Simulation summary

When a surface O atom (bonded to 4 Mg, and to Mo of the adsorbate; 0.5 Å above the adsorbate-free surface's top heavy atom) beside intact adsorbed MoF6 on pristine MgO (100) facet (coverage 0.71 per nm²) is calculated with r2SCAN ΔSCF on r2SCAN+rVV10 geometries (remark: its lab check passed, but had no case like this; a bond of the surface opens; less sure, as electrons probably drifted into a level that the hole pulls down), the core-level O 1s binding energy (from the vacuum level of the adsorbate-free surface, calibrated to one measured line) is 535.40 eV, the core-level O 1s binding-energy shift (relative to the substrate's own line) is 1.53 eV and the final-state (screening) part of the O 1s shift (relative to the substrate's own line) is -0.76 eV. When an O atom (bonded to 2 Si and Ti of the surface) of reacted SO2 (split into 2 × O (on Si and Ti) and S (on Si and Ti)) on bare C54-TiSi2(001) (coverage 0.64 per nm²) is calculated with RPBE ΔSCF on r2SCAN+rVV10 geometries (remark: its lab check passed, but had no case like this; the thin slab distorts; the surface is metastable, as it has a lower form; other products may be lower), the core-level O 1s binding energy (from the Fermi level, calibrated to one measured line) is 531.26 eV. We ran PBEsol ΔSCF on r2SCAN+rVV10 geometries on a surface O atom (bonded to 3 La, and to Al of the adsorbate; 0.7 Å below the adsorbate-free surface's top heavy atom) beside the adsorbed product of the step O-H* + AlMe2(OiPr) → O-AlMe(OiPr)* + CH4 on hydroxylated hexagonal La₂O₃(0001) (10.0 OH/nm²) (coverage 0.83 per nm²) (remark: its lab check passed, but had no case like this; one of several forms of this termination; the surface is metastable, as it has a lower form; the product may have lower forms; a little less sure, as it converged slowly) and found that its core-level O 1s binding energy (from the vacuum level of the adsorbate-free surface, calibrated to one measured line) is 532.98 eV. We ran HSE06 ΔSCF on r2SCAN+rVV10 geometries on an O atom (in C9H24N3O3Zr; bonded to H and O) of the adsorbed product of the step O-Zr(NEtMe)3* + O3 → O-Zr(NEtMe)2(NMeCHMe-OOOH)* (earlier: Zr(NEtMe)4 binds at O-H and loses NEtMe as HNEtMe) on α-cristobalite SiO2(101) with 4.9 single silanols per nm² (coverage 0.61 per nm²) (remark: its lab check passed, but had no case like this; the product may have lower forms; less sure, as electrons probably drifted into a level that the hole pulls down) and found that its core-level O 1s binding energy (from the vacuum level of the adsorbate-free surface, calibrated to one measured line) is 539.62 eV and its core-level O 1s binding-energy shift (relative to the substrate's own line) is 1.67 eV. When an O atom (in C9H21O3Ti; bonded to C and Ti; accepting an H bond from O; one of 2 alike) of the adsorbed product of the step O-H* + Ti(OiPr)4 → O-Ti(OiPr)3* + iPrOH on amorphous HfO₂ surface with OH at an areal density of 6.7 nm⁻² (coverage 0.84 per nm²) is calculated with PBEsol ΔSCF on r2SCAN+rVV10 geometries (remark: its lab check passed, but had no case like this; one small patch, and a learned potential made the glass; the product may have lower forms), the core-level O 1s binding energy (from the vacuum level of the adsorbate-free surface, calibrated to one measured line) is 535.46 eV and the core-level O 1s binding-energy shift (relative to the substrate's own line) is 0.95 eV. We ran HSE06 ΔSCF on r2SCAN+rVV10 geometries on a surface O atom (bonded to 2 Zr, and to In of the adsorbate; level with the adsorbate-free surface's top heavy atom) beside intact adsorbed InMe3 on bare monoclinic-phase ZrO₂ (-111) substrate (coverage 0.75 per nm²) (remark: its lab check passed, but had no case like this) and found that its core-level O 1s binding energy (from the vacuum level of the adsorbate-free surface, calibrated to one measured line) is 534.49 eV and its core-level O 1s binding-energy shift (relative to the substrate's own line) is -0.68 eV. We ran r2SCAN ΔSCF on r2SCAN+rVV10 geometries on an O atom (in O2; bonded to O, and to Si of the surface) of reacted O3 (split into O2 (on Si) and H2NO (with NH2 from the slab, with no bond to the surface)) on amorphous Si2N2O with 1.7 NH2, 3.4 OH and 3.4 NH per nm² (coverage 0.85 per nm²) (remark: its lab check passed, but had no case like this; one small patch, and a learned potential made the glass; the surface is metastable, as it has a lower form; other products may be lower) and found that its core-level O 1s binding energy (from the vacuum level of the adsorbate-free surface, calibrated to one measured line) is 538.03 eV, its core-level O 1s binding-energy shift (relative to the substrate's own line) is 1.68 eV, its initial-state part of the O 1s shift (relative to the substrate's own line) is 1.71 eV and its final-state (screening) part of the O 1s shift (relative to the substrate's own line) is -0.03 eV. When a surface O atom (bonded to 3 Y, and to Mo of the adsorbate; 0.1 Å above the adsorbate-free surface's top heavy atom) beside intact adsorbed MoO2Cl2 on bare bixbyite Y2O3(111) (coverage 0.52 per nm²) is calculated with HSE06 ΔSCF on r2SCAN+rVV10 geometries (remark: its lab check passed, but had no case like this; partly dissociated, with a bond stretched by over 18%; at best metastable, as a reacted form is lower), the core-level O 1s binding energy (from the vacuum level of the adsorbate-free surface, calibrated to one measured line) is 535.90 eV and the core-level O 1s binding-energy shift (relative to the substrate's own line) is 2.16 eV. We ran HSE06 ΔSCF on r2SCAN+rVV10 geometries on an O atom (in C2H5O; bonded to C, and to Sn of the surface; accepting 2 H bonds from O) of the adsorbed product of the step OH* + EtOH → OEt* + H2O on hydroxylated rutile SnO₂(110) with 4.7 terminal and 4.7 bridging OH per nm² (coverage 0.78 per nm²) (remark: its lab check passed, but had no case like this; the product may have lower forms) and found that its core-level O 1s binding energy (from the vacuum level of the adsorbate-free surface, calibrated to one measured line) is 536.20 eV and its core-level O 1s binding-energy shift (relative to the substrate's own line) is 0.16 eV. When a surface O atom (bonded to H and 2 Ga; 0.1 Å below the adsorbate-free surface's top heavy atom) beside reacted H2S (split into SH (on Ga) and H (on O)) on pristine β-Ga₂O₃(010) (coverage 0.73 per nm²) is calculated with r2SCAN ΔSCF on r2SCAN+rVV10 geometries (remark: its lab check passed, but had no case like this; the surface is metastable, as it has a lower form; other products may be lower), the core-level O 1s binding energy (from the vacuum level of the adsorbate-free surface, calibrated to one measured line) is 538.53 eV, the core-level O 1s binding-energy shift (relative to the substrate's own line) is 2.18 eV, the initial-state part of the O 1s shift (relative to the substrate's own line) is 1.33 eV and the final-state (screening) part of the O 1s shift (relative to the substrate's own line) is 0.85 eV. We ran RPBE ΔSCF on r2SCAN+rVV10 geometries on an O atom (in CH2O; bonded to C, and to 2 Rh of the surface) of the adsorbed product of the step OMe* → H2C=O* + H* (earlier: OMe is adsorbed alone) on clean Rh(111) (coverage 1.01 per nm²) (remark: the product may have lower forms) and found that its core-level O 1s binding energy (from the Fermi level, calibrated to one measured line) is 530.56 eV. We ran r2SCAN ΔSCF on r2SCAN+rVV10 geometries on a surface O atom (bonded to Ga and In, and to Sn of the adsorbate; 0.3 Å below the adsorbate-free surface's top heavy atom) beside the adsorbed product of the step O-Sn(NMe2)3* + H2O → O-Sn(NMe2)2(OH)* + HNMe2 (earlier: Sn(NMe2)4 binds at O-H and loses NMe2 as HNMe2) on amorphous InGaZnO₄ surface with OH at an areal density of 6.9 nm⁻² (coverage 0.86 per nm²) (remark: its lab check passed, but had no case like this; one small patch, and a learned potential made the glass; the surface is metastable, as it has a lower form; the product may have lower forms) and found that its core-level O 1s binding energy (from the vacuum level of the adsorbate-free surface, calibrated to one measured line) is 534.91 eV, its core-level O 1s binding-energy shift (relative to the substrate's own line) is 0.36 eV, its initial-state part of the O 1s shift (relative to the substrate's own line) is 0.13 eV and its final-state (screening) part of the O 1s shift (relative to the substrate's own line) is 0.23 eV. When an O atom (bonded to 3 Ta of the surface; one of 2 alike) of reacted MoO2Cl2 (split into ClMo (on Ta), 2 × O (on Ta) and Cl (on Ta)) on bare θ-TaN(0001), ending in Ta (coverage 1.12 per nm²) is calculated with PBEsol ΔSCF on r2SCAN+rVV10 geometries (remark: its lab check passed, but had no case like this; the surface is metastable, as it has a lower form; other products may be lower), the core-level O 1s binding energy (from the Fermi level, calibrated to one measured line) is 530.68 eV. We ran r2SCAN ΔSCF on r2SCAN+rVV10 geometries on an O atom (bonded to C, and to 3 Co of the surface) of intact adsorbed acetone on clean Co(0001) (coverage 1.19 per nm²) and found that its core-level O 1s binding energy (from the Fermi level, calibrated to one measured line) is 531.39 eV. We ran r2SCAN ΔSCF on r2SCAN+rVV10 geometries on an O atom (bonded to C; O-C 1.16 Å) of intact adsorbed dicobalt hexacarbonyl tert-butylacetylene on pristine β-Si₃N₄(0001) (coverage 0.67 per nm²) (remark: its lab check passed, but had no case like this; the surface is metastable, as it has a lower form; partly dissociated, with a bond stretched by over 18%; at best metastable, as a reacted form is lower; a bond of the surface opens) and found that its core-level O 1s binding energy (from the vacuum level of the adsorbate-free surface, calibrated to one measured line) is 537.69 eV. When an O atom (bonded to C, and to Ti of the surface) of intact adsorbed CoCp(CO)2 on clean anatase TiO₂(101) (coverage 0.86 per nm²) is calculated with r2SCAN ΔSCF on r2SCAN+rVV10 geometries (remark: its lab check passed, but had no case like this), the core-level O 1s binding energy (from the vacuum level of the adsorbate-free surface, calibrated to one measured line) is 538.91 eV, the core-level O 1s binding-energy shift (relative to the substrate's own line) is 3.33 eV, the initial-state part of the O 1s shift (relative to the substrate's own line) is 2.05 eV and the final-state (screening) part of the O 1s shift (relative to the substrate's own line) is 1.28 eV. We ran PBEsol ΔSCF on r2SCAN+rVV10 geometries on a surface O atom (bonded to H and Zn; accepting an H bond from O; 0.6 Å above the adsorbate-free surface's top heavy atom) beside the adsorbed product of the step O-SnMe3* + H2O → O-SnMe2(OH)* + CH4 (earlier: SnMe4 binds at O-H and loses Me as CH4) on hydroxylated wurtzite ZnO(0001), with 5.6 bridging OH per nm² (coverage 0.92 per nm²) (remark: its lab check passed, but had no case like this; the slab has an unscreened polarization field; the slab's own field lowers the top's lines by roughly 0.2 eV against the substrate's; the product may have lower forms) and found that its core-level O 1s binding energy (from the vacuum level of the adsorbate-free surface, calibrated to one measured line) is 534.19 eV and its core-level O 1s binding-energy shift (relative to the substrate's own line) is 0.66 eV. We ran PBEsol ΔSCF on r2SCAN+rVV10 geometries on a surface O atom (bonded to 3 Al, and to Si of the adsorbate; level with the adsorbate-free surface's top heavy atom; one of 3 alike) beside reacted SiCl2 (split into Si (on O) and 2 × Cl (on Al)) on pristine (0001) facet of α-phase Al₂O₃ (coverage 0.73 per nm²) (remark: its lab check passed, but had no case like this; other products may be lower) and found that its core-level O 1s binding energy (from the vacuum level of the adsorbate-free surface, calibrated to one measured line) is 536.39 eV and its core-level O 1s binding-energy shift (relative to the substrate's own line) is 0.93 eV. When a surface O atom (bonded to 2 H and Ta; donating an H bond to O; 2.3 Å below the adsorbate-free surface's top heavy atom) beside the adsorbed product of the step O-H* + O-TaCl4* → (O)2TaCl3* + HCl (earlier: TaCl5 binds at O-H and loses Cl as HCl) on amorphous Ta2O5 with 4.7 OH per nm² (coverage 0.79 per nm²) is calculated with HSE06 ΔSCF on r2SCAN+rVV10 geometries (remark: its lab check passed, but had no case like this; one small patch, and a learned potential made the glass; the surface is metastable, as it has a lower form; the product may have lower forms), the core-level O 1s binding energy (from the vacuum level of the adsorbate-free surface, calibrated to one measured line) is 538.80 eV and the core-level O 1s binding-energy shift (relative to the substrate's own line) is 3.48 eV. When an added O atom (bonded to 1 Al at 1.86 Å and 3 Mo at 2.08 to 2.19 Å; 1.1 Å outside the electrode's outer plane) at interstitial O (1.1 Å outside the electrode's outer plane) in a stack of amorphous Al2O3 between Mo(110) electrodes with 6.2 more O per nm² is calculated with LAK ΔSCF on r2SCAN geometries (remark: atoms' shifts narrowly missed their lab check; one small model of the interface; the stack has a lower, rebuilt form; the oxide's binding energies are probably too high), the core-level O 1s binding energy (from the Fermi level, calibrated to one measured line) is 530.53 eV. We ran LAK ΔSCF on r2SCAN geometries on an O atom (bonded to 2 Hf at 1.89 to 2.12 Å and 1 Ta at 2.22 Å; 3.1 Å from the defect's centre; 2.0 Å into the monoclinic HfO2(001) from the electrode's outer plane) at Cl on O's site (2.2 Å into the monoclinic HfO2(001) from the electrode's outer plane) in a stack of TaN–monoclinic HfO₂–TaN junction with all three layers (001)-oriented (remark: atoms' shifts narrowly missed their lab check; one small model of the interface; the stack has a lower, rebuilt form; the oxide's binding energies are probably too high) and found that its core-level O 1s binding energy (from the Fermi level, calibrated to one measured line) is 531.75 eV. We ran r2SCAN ΔSCF on r2SCAN+rVV10 geometries on a surface O atom (bonded to 3 Ti; accepting an H bond from N; 0.1 Å below the adsorbate-free surface's top heavy atom) beside reacted HfCp(NMe2)3 (turned into C11H24HfN3 (with H from the slab, with no bond to the surface)) on O-terminated TiN(111) (1 ML of O on the sites of the next N layer, with H on one third of the O atoms) (coverage 0.62 per nm²) (remark: its lab check passed, but had no case like this; an idealized termination; other products may be lower; the hole is probably overscreened in this small cell) and found that its core-level O 1s binding energy (from the Fermi level, calibrated to one measured line) is 530.16 eV. When an O atom (in O3Ru; bonded to Ru, and to P of the surface) of reacted RuO4 (split into O3Ru (on In and P) and O (on In and P)) on pristine InP (110) facet (coverage 0.68 per nm²) is calculated with r2SCAN ΔSCF on r2SCAN+rVV10 geometries (remark: its lab check passed, but had no case like this; other products may be lower), the core-level O 1s binding energy (from the vacuum level of the adsorbate-free surface, calibrated to one measured line) is 536.10 eV. We ran r2SCAN ΔSCF on r2SCAN+rVV10 geometries on an O atom (in C4H10AlO; bonded to C and Al, and to Ga of the surface) of reacted AlMe2(OiPr) (split into C4H10AlO (on Ga and N) and CH3 (on Ga)) on pristine GaN (10-10) facet (coverage 1.01 per nm²) (remark: its lab check passed, but had no case like this; other products may be lower) and found that its core-level O 1s binding energy (from the vacuum level of the adsorbate-free surface, calibrated to one measured line) is 536.99 eV.